DFT results

Te on O's site in monoclinic HfO2 (space group P21/c) (on the O site with 3 Hf neighbours at a mean 2.08 Å, net spin 0 μB at charge 0 and 1 μB at charge -1) was studied in DFT (r2SCAN) (remark: such energies were too low in their lab check), where its vertical electron photoionization energy of the defect in charge state -1 equals 0.85 eV.
Ce incorporated on the Ti sublattice (Ce_Ti) in anatase (titanium dioxide) was studied in hybrid DFT (HSE06) (remark: a charge may not be stable; the carriers may be the host's own; not checked against measurements), where its highest stable charge state equals 4 e.
Cl substituting for W at the (103)[010] symmetric tilt grain boundary in C11b WSi2 (one solute atom per 1.00 nm²) was studied in RPBE (remark: not checked against measurements; a lower, rearranged form isn't counted), where its solute-induced change in the work of separation per solute atom in the Rice-Wang model, solute staying where cleavage leaves it (negative = embrittling) equals -5.73 eV.
the gas-phase reaction Si(OEt)4 + H2S → Si(OEt)3(SH) + EtOH was studied in CCSD(T)//PBE0-D3(BJ) (remark: not checked against measurements; the barrier from the reactants' complex may be much higher), where its one-step activation enthalpy at 298 K relative to the separated reactants equals 127.8 kJ/mol.
the gas-phase dissociative ionization e⁻ + Cu(OMe)2 → Cu(OMe) + OCH3⁺ (rearranged) + 2 e⁻ was studied in B2GP-PLYP-D3(BJ)//ωB97X-D3(BJ) (remark: not checked against measurements; the double hybrid and the other functionals disagree), where its reaction threshold energy from thermochemistry at 0 K equals 9.00 eV.
Within DD-r²SCAN, Pd incorporated on the Si sublattice (Pd_Si) in low quartz (silica) (net spin 1 μB at charge -1 and 0 μB at charge -2, in a metastable form at charge -2) (remark: a lower electronic state was found; a lower state was found; such values missed their lab check) is found to have a PL FWHM (0 K, electron capture, initial charge -1) of 0.49 eV and an emission linewidth at 0 K for hole capture by the -2 charge state of 0.55 eV.
an interstitial N2 molecule in amorphous In-Ga-Zn oxide (In:Ga:Zn = 1:4:1) (at a site beside a void where it rests at charge 0 as an N2 molecule, with N bonded to no metal, and N bonded to no metal, Fermi level at the conduction band minimum, against N2 gas) was studied in HISS (remark: a learned potential made the glass; not checked against measurements; without dispersion; one site in one model), where its defect formation energy, q = 0 equals 0.90 eV.
Within RPBE//r²SCAN+rVV10, the removal of one surface atom as SiF4(g) on initially bare β-Si3N4(10-10), after adsorbing 6.8 HF per nm² (1.32 nm² cell) (remark: not checked against measurements; a rebuilt layer, which a real surface needn't reach; an upper bound) is found to have a minimum removal energy over the sites sampled, any ligands coming from the surface of 3.97 eV.
Within DFT (r2SCAN), a free-standing 0.98 nm diameter [111] nanowire of tantalum (Ta) (space group Im-3m) (12 atoms per repeat) (remark: not checked against measurements; magnetic here, unlike the bulk, perhaps spuriously) is found to have an excess energy with respect to bulk at 0 K of 1.257 eV per atom and an excess energy per unit nominal surface area at 0 K of 2.73 J/m2.
the surface reaction IrF_ad → Ir_ad + F_ad on B/Ir(211) (B precoverage 16.4 atoms nm⁻²) (1.09 nm² cell) was studied in harmonic transition-state theory on rev-vdW-DF2 (remark: this method missed its lab check on clean surfaces' barriers; the saddle has no imaginary mode on a rigid slab; the surface itself rearranges), where its log₁₀ of the forward rate constant k_f (s⁻¹) at 200 °C equals 5.6, its log₁₀ of the forward rate constant k_f (s⁻¹) at 300 °C equals 6.7 and its log₁₀ of the forward rate constant k_f (s⁻¹) at 400 °C equals 7.4.
Within r²SCAN-D4//ωB97X-D3(BJ), the gas-phase ion-pair formation e⁻ + GeMe2I → GeMe2⁺ + I⁻ + e⁻ (remark: not checked against measurements) is found to have a reaction threshold energy from thermochemistry at 0 K of 6.86 eV.
An In atom (bonded to 5 O; to 4 O without the defect; 2.91 Å from the defect) at an O vacancy holding two H (charge +2; as one H on metal and a hydroxyl; the missing O was bonded to 3 In and 1 Zn; nearest metals Zn at 1.8 Å, In at 2.1 Å, In at 2.4 Å, In at 2.4 Å and Ga at 3.8 Å) in amorphous phase of In-Ga-Zn-O with 2:1:1 cation stoichiometry was studied in DFT (r2SCAN) (remark: not checked against measurements; a learned potential made the glass; without the cell's charged background, about 0.2 eV higher per unit of positive charge; with the core hole its sign may differ), where its ΔE_B(In 1s, initial state) with respect to the pristine-film In average equals 0.44 eV and its In 1s BE shift (initial state only, same atom, defective minus pristine) equals 0.24 eV.
Within r²SCAN-D4//ωB97X-D3(BJ), the gas-phase ion-pair formation e⁻ + Rh(MeCp)(CO) → Rh(CO)⁺ + MeCp⁻ + e⁻ (remark: not checked against measurements; a ground state's spin is unsure) is found to have a reaction threshold energy from thermochemistry at 0 K of 9.47 eV.
Cr incorporated on the Ga sublattice (Cr_Ga) in indium gallium zinc oxide (ZnInGaO4) (space group R3m) (with the pure elements as reservoirs) was studied in r²SCAN with HSE06 band edges (remark: not checked against measurements), where its defect formation enthalpy with the Fermi energy at midgap equals -0.31 eV and its favoured charge state with the Fermi energy at the middle of the band gap equals 1 e.
Within r²SCAN with HSE06 band edges + a hydrogenic model with r²SCAN's band mass, Sb incorporated on the Zn sublattice (Sb_Zn) in zincite (zinc oxide) (in the growth that favours it most, with chemical potentials relative to the elements of 0 eV for Sb and -0.92 eV for Zn) (remark: not checked against measurements) is found to have a defect formation energy at the valence band maximum (q = 0) of 1.87 eV.
Within transition-state theory on optB88-vdW//r²SCAN+rVV10, the reaction GaMe3 → GaMe2* + Me* (GaMe3 = trimethylgallium) on bare (110) face of molybdenum (1.12 nm² cell, gas at 10 Pa) (remark: r2SCAN+rVV10 missed its lab check on sticking probabilities; a lower, reacted state exists; an upper limit; no saddle was found) is found to have a log10 of the site-normalized net reaction rate in s⁻¹ at 150 °C, with competing channels neglected of 4.4, a log10 of the site-normalized net reaction rate in s⁻¹ at 250 °C, with competing channels neglected of 4.3, a log10 of the site-normalized net reaction rate in s⁻¹ at 350 °C, with competing channels neglected of 4.3 and a log10 of the site-normalized net reaction rate in s⁻¹ at 450 °C, with competing channels neglected of 3.1.
Within r²SCAN + Boltzmann transport, hcp Ru(10-10) roughened by 0.75 monolayer of its own atoms on random lattice sites (mean of 2 samples, cut with its top layer 0.78 Å above the next, 92 Å² surface cell) (remark: this method missed its lab check) is found to have a complement of the specularity parameter, 1 - p (0 for specular scattering) of 0.812, a Δρ·d per surface, thick-film limit, averaged over current directions of 5.49 μΩ cm nm, an excess resistivity × film thickness per surface, thick-film limit, for current flow along [1-210] of 7.50 μΩ cm nm and an excess resistivity × film thickness per surface, thick-film limit, for current flow along [0001] of 3.49 μΩ cm nm.
dissociative electron capture by HfCl2(NH2)2 in the gas phase giving HfCl2(NH2) + NH2⁻ was studied in CCSD(T)//ωB97X-D3(BJ) (remark: not checked against measurements), where its reaction threshold energy from thermochemistry at 0 K equals 3.86 eV.
The vacancy-N pair (V_Ge–N_Ge) in germanium-I (at the measured lattice, charge -3, atom: N with 3 Ge at 1.95 to 1.96 Å, part of the defect) was studied in HSE06 ΔSCF on r²SCAN geometries (remark: such values missed their lab check; one k-point can split like atoms by about 0.3 eV), where its N 1s XPS chemical shift vs. N on the Ge site (q = -1) equals -0.01 eV.
Within LAK, TaNiP (space group Pnma) (r2SCAN structure, axes b < a < c) is found to have an areal ballistic conductance for transport normal to the (111) plane of 0.178 ×10¹⁵ S/m².
the gas-phase dissociation SiH2(OMe2) → SiH2 + Me2O was studied in CCSD(T)//ωB97X-D3(BJ) (remark: not checked against measurements), where its BDE at 0 K equals 0.83 eV.
Within r²SCAN+rVV10, Ta incorporated on the Ge sublattice (Ta_Ge) in cristobalite-like germanium diselenide (space group I-42d) is found to have a d_NN(Ta–Se) at q = +1 of 2.42 Å, a Ta displacement from the ideal lattice site, charge state +1 of 0.02 Å, a d_NN(Ta–Se) at q = 0 of 2.44 Å, a Ta displacement from the ideal lattice site, charge state 0 of 0.01 Å, a d_NN(Ta–Se) at q = -1 of 2.46 Å and a Ta displacement from the ideal lattice site, charge state -1 of 0.37 Å.
Within optB88-vdW//r²SCAN+rVV10, an inhibitor layer of (dimethylamino)trimethylsilane (bound by SiMe3(NMe2) → SiMe3(NMe2)*) on amorphous Al2O3 with a surface F density of 7.2 nm⁻² (1.11 nm² cell) (remark: r2SCAN+rVV10 missed its lab check on layers' densities and losses; one more molecule would fit; one patch of a glass that a learned potential made; the slab has a lower form) is found to have a differential reaction energy per molecule between coverages of 0 and 0.9 nm⁻² of -2.03 eV and a differential reaction energy per molecule between coverages of 0.9 and 1.8 nm⁻² of -0.78 eV.
Within DFT (PBEsol), the solute Ag on the (111) surface of copper (Cu) (space group Fm-3m) (unreconstructed, with the B step (close-packed, with a triangular microfacet), on the vicinal (332) surface with terraces 11.7 Å wide, one Ag per 7.6 Å of step, with Ag in place of a top-layer Cu atom at the step's foot) is found to have a vertical distance above the unrelaxed step edge of -1.93 Å, a lateral position relative to the bulk-terminated step edge (lower-terrace side positive) of 0.85 Å and a d_min(Ag-Cu) of 2.53 Å.